[transition-state theory on rev-vdW-DF2//r²SCAN+rVV10] β-ZrF4(100) with one added ZrF4 unit, ligand transfer F* + Si(CH3)4 → CH3* + SiF(CH3)3, which hands CH3 to the added Zr atom (originally bonded to 6 F), 1.54 nm² cell (remark: r2SCAN+rVV10 missed its lab check on barriers; a lower path may exist): log10 of the kinetic constant in s⁻¹ for the adsorbed molecule passing over the barrier at 150 °C = -5.9, log10 of the kinetic constant in s⁻¹ for the adsorbed molecule passing over the barrier at 250 °C = -2.6, log10 of the kinetic constant in s⁻¹ for the adsorbed molecule passing over the barrier at 350 °C = -0.4
[rev-vdW-DF2] bare monoclinic ZrO2(001), ordered monolayer of the alcohol C10H5F17O (R-OH → RO* + H*, R = 1H,1H,2H,2H-perfluorodecyl, H* on a surface anion), 3.73 molecules per nm², 1 per cell (remark: not checked against measurements; the surface may rebuild to a lower form): per-molecule reaction energy ΔE_r (from the uncoated surface and gaseous reactant, ΔE_r < 0 favorable) = -2.52 eV, area-normalised energy of reaction between the uncoated substrate and the vapour (negative when exothermic) = -9.4 eV/nm²
[DD-r²SCAN] bixbyite In2O3, point defect N_i, net spin 2 μB at charge +1 and 1 μB at charge 0 (remark: such values missed their lab check): vertical electron photoionization energy of the defect in charge state 0 = 1.99 eV
[r²SCAN ΔSCF on r²SCAN+rVV10 geometries] trimethylsilylated α-cristobalite SiO2(101) (2.4 OSiMe3/nm², 2.4 OH/nm²), Si atom (in a molecule with no bond to the surface; bonded to 3 O and C) of intact adsorbed SiPh(OMe)3, coverage 0.61 per nm² (remark: its lab check passed, but had no case like this; one of several forms of this termination): binding energy E_b of the silicon 2p3/2 level with respect to the vacuum level of the surface without adsorbates (calibrated to one measured line) = 106.97 eV, ΔBE(Si 2p3/2) vs. the substrate peak = -0.87 eV, initial-state contribution to the substrate-referenced silicon 2p3/2 binding-energy shift = -0.64 eV, final-state relaxation term in BE(Si 2p3/2) − BE(substrate Si 2p3/2) = -0.23 eV
[PBEsol on r²SCAN geometries] RuSi [Pm-3m], dissolved Co, rich limits set by the pure elements or spontaneous vacancies, ignoring other compounds (remark: the same calculation in r2SCAN missed its lab check; a structure wasn't relaxed in its final electronic state; this route is in doubt): equilibrium E_a for Ru-vacancy-assisted diffusion from the ground-state site, Ru-rich = 5.11 eV, equilibrium activation energy Q for diffusion via Ru vacancies in the Si-rich limit, measured from its lowest-energy site = 4.19 eV
[TASK] Ga vacancy with added 3 H near the interface of pseudomorphic Al0.25Ga0.75N on GaN(0001), 4.2 Å into the Al0.25Ga0.75N from interface 1, the Ga face, (0001), of GaN against Al0.25Ga0.75N (remark: one site in one model; one charge is only metastable; the same calculation in HSE06 missed its lab check): ε(+1/0) − E_VBM, GaN = -0.01 eV
[PBEsol ΔSCF on r²SCAN geometries] cubic ZnSe, nearest-neighbor Cl_Se–Li_Zn pair, charge 0, atom: Li with 1 Cl at 2.46 Å and 3 Se at 2.48 Å, part of the defect (remark: such values missed their lab check, which had only other elements): Li 1s core-level shift with respect to Li_Zn in the -1 charge state = 0.97 eV
[HSE06 on r²SCAN geometries] amorphous phase of In-Ga-Zn-O with 3:1:1 cation stoichiometry, O atom (bonded to 4 In; 2.64 Å from the defect) at an O vacancy holding one H (charge +1; as H on metal; the missing O was bonded to 4 In; nearest metals In at 2.1 Å, In at 2.3 Å, In at 2.3 Å, In at 2.5 Å and In at 3.1 Å) (remark: such values missed their lab check; a learned potential made the glass): ¹⁷O QCC (C_Q) = 2.83 MHz
[HISS] Si dangling bond (backed by three Si) with added SH near the interface of SiO2 on Si0.75Ge0.25(001) strained to Si, 0.8 Å into the Si0.75Ge0.25 from interface 2 (remark: one site in one model; the site was built around H, so may be tight; a lower structure may be missing; its depth differs with its charge; not checked against measurements): passivation reaction energy (negative if exothermic) exchanging atoms with orthorhombic S8 and H2 molecules (Fermi level at mid-gap of Si0.75Ge0.25) = -1.16 eV, passivation energy using H2S, liberating 1/2 H2, negative when exothermic, with E_F at gap centre of Si0.75Ge0.25 = -0.67 eV
[r²SCAN+rVV10] pristine Mo(110) slab, band of the N-H stretch of NH bonded to two Mo and N (one mode per cell) at the reacting site after the step N2H4 → NHNH2* + H* (N2H4 dissociates at a bond to H), 1.1 nm² cell (remark: such values missed their lab check in r2SCAN+rVV10; the product may have lower forms): harmonic vibrational frequency = 3404 cm⁻¹, Morse-estimated fundamental ν_01 = 3230 cm⁻¹, ν̃_harm with H replaced by ²H = 2490 cm⁻¹
[harmonic transition-state theory on optB88-vdW//rev-vdW-DF2] CH3CH(CH3)OH* → CH3CH(CH2)OH* + H* on Ru(0001) with 1.3 1,5-cyclooctadiene molecules per nm² preadsorbed, 1.59 nm² cell, cod: 1,5-cyclooctadiene (remark: the same calculation in rev-vdW-DF2 missed its lab check on clean surfaces' barriers; any barrier to entering the layer is left out; may be too fast, as any rise to the separated fragments isn't counted): log10 of the reactive sticking probability at 300 °C, assuming no blocking by the layer = -3.9
[r²SCAN with semicore states] amorphous phase of In-Ga-Zn-O with 2:1:3 cation stoichiometry, O atom (bonded to 1 In, 1 Ga and 1 Zn at 1.85 to 2.14 Å), defect-free, quenched sample 7 (remark: such values missed their lab check; a learned potential made the glass): ¹⁷O QCC (C_Q) = 4.24 MHz
[harmonic transition-state theory on r²SCAN+rVV10//rev-vdW-DF2] loss of one I atom from adsorbed AlI3 to the surface, forming AlI2* and I*, on Al-terminated NiAl(100) (remark: the same calculation in rev-vdW-DF2 missed its lab check on barriers; it probably has a faster way to split): log10(k_1/s⁻¹), forward step, T = 200 °C = 11.9, log10(k_1/s⁻¹), forward step, T = 300 °C = 11.9, log10(k_1/s⁻¹), forward step, T = 400 °C = 11.9, log10 of the probability of reaction per surface impingement from the gas at 300 °C = 0.0
[r2SCAN meta-GGA] zinc-blende GaP, nearest-neighbor N_P–H_i pair, charge 0, C3v symmetry, atom: the defect's H, with 1 N as neighbours: on-site force constant along the stiffest axis (all other atoms fixed) = 28.0 eV/Å², on-site IFC (intermediate axis, other atoms fixed) = 3.29 eV/Å², on-site force constant along the softest direction (all other atoms fixed) = 3.28 eV/Å², harmonic zero-point energy difference (H minus D) = 82 meV
[HSE06 on r²SCAN geometries] amorphous Ga2O3, O atom (bonded to 4 Ga; 3.25 Å from the defect) at an O vacancy holding one H (charge -1; as H on metal; the missing O was bonded to 3 Ga; nearest metals Ga at 2.0 Å, Ga at 2.0 Å, Ga at 2.6 Å, Ga at 2.7 Å and Ga at 3.0 Å) (remark: such values missed their lab check; a learned potential made the glass; metals trap two of the electrons): ¹⁷O QCC (C_Q) = 2.52 MHz
[r²SCAN+rVV10 on rescaled rev-vdW-DF2 geometries] single Ga_Ni substitutional defect in the first atomic layer of ferromagnetic Ni(100) (remark: the same calculation in rev-vdW-DF2 missed its lab check on pure metals): E_f(Ga_Ni) vs. GaH3(g) − 3/2 H2(g) and FM solid Ni = -3.17 eV, segregation energy relative to the equivalent site 5.2 Å below the surface (negative if this site is favored) = -0.63 eV
[r2SCAN meta-GGA] InGaZnO4 (amorphous, quench rate = 3 K/ps), O atom (bonded to 2 In, 1 Ga and 1 Zn; 3.84 Å from the defect) at an O vacancy holding one H (charge -1; as H on metal; the missing O was bonded to 1 In, 1 Ga and 2 Zn; nearest metals Zn at 1.3 Å, Ga at 1.9 Å, Zn at 1.9 Å, In at 2.6 Å and Ga at 3.2 Å) (remark: not checked against measurements; a learned potential made the glass; it may ionize in a larger cell; metals trap two of the electrons, and in HSE06 such forms are almost never as stable as charge +1; without the cell's charged background, about 0.2 eV higher per unit of positive charge; with the core hole its sign may differ): O 1s BE shift (initial state only) vs. mean O BE of the defect-free film = 0.52 eV, change in the atom's initial-state O 1s binding energy on introducing the defect = 0.16 eV
[RPBE on rescaled rev-vdW-DF2 geometries] Mg in place of one Ti atom 4.2 Å below the Si-terminated C49-TiSi2(021) surface, axes a < c < b (remark: the same calculation in rev-vdW-DF2 missed its lab check on pure metals; the real surface would probably be partly covered by its own adatoms): energy to replace one titanium atom with magnesium using the elemental solids as reservoirs = 2.87 eV, segregation energy relative to the equivalent site 4.5 Å below the surface (negative if this site is favored) = 0.06 eV
[RPBE//rev-vdW-DF2] reaction IrCp(CO)2* → Ir(CO)2* + (Cp)* on Ir(111) precovered with 1.2 (Cp) per nm², 1.61 nm² cell (remark: an adsorbate's ring lies on the surface, and has nearly left its metal): intrinsic activation energy of the surface step, from the adsorbed reactant = 0.54 eV
[r²SCAN+rVV10] fluorinated bixbyite Y2O3(111), with 9.3 F per nm², etch step *YF3 + *O + HF(g) + HF(g) → *YF3-F + *O-H + HF(g) (HF splitting its H-F bond over YF3 and O, with a second HF as the proton's relay), 1.94 nm² cell (remark: not checked against measurements; the surface has many forms, and lower ones may exist): energy barrier from the adsorbed reactants to the transition state = 0.88 eV, TS energy relative to isolated reactants = -0.63 eV, reverse barrier height measured from the adsorbed product state = 0.60 eV
[r²SCAN-D4/SMD//B3LYP-D4 with no outer waters] aqueous conversion of [Cd(C5H7O2)(OH)(H2O)2] (distorted trigonal bipyramidal, singlet, ligand bound by 2 carbonyl O) to [Cd(C5H7O2)(OH)] (trigonal planar, singlet, ligand bound by 2 carbonyl O), balanced by liquid water; ligand, in any protonation state: acetylacetonate (remark: not checked against measurements): ΔG⦵ at 25 °C = 19.3 kJ/mol
[r²SCAN with semicore states] amorphous phase of In-Ga-Zn-O with 1:4:1 cation stoichiometry, Ga atom (bonded to 5 O at 1.87 to 2.02 Å), defect-free, quenched sample 6 (remark: such values missed their lab check; a learned potential made the glass): ⁷¹Ga quadrupolar coupling constant C_Q = -15.8 MHz
[r²SCAN+rVV10] beryllium and silicon co-doped GaN, rocksalt phase, at 8.33% and 8.33% of the cation sites, respectively, stress-free, one quasi-random Ga40Be4Si4N48 cell: volume per cation = 18.24 Å^3
[HSE06 hybrid DFT] cubic magnesium oxide MgO [Fm-3m], point defect Ni_Mg, charge -1, spin 1/2, about D2h symmetry, nucleus: Mg with 6 O at 2.05 to 2.11 Å, 4.2 Å from the atom with the most spin, mean of 2 alike: magnesium-25 quadrupole coupling constant eQV_zz/h = -1.98 MHz, EFG asymmetry parameter η = 0.02, net spin within the atom's Voronoi cell = 0.003 electrons, s contribution to the site's PAW-sphere spin magnetisation = 0.001 electrons, integrated p spin density inside the atomic PAW sphere = 0.001 electrons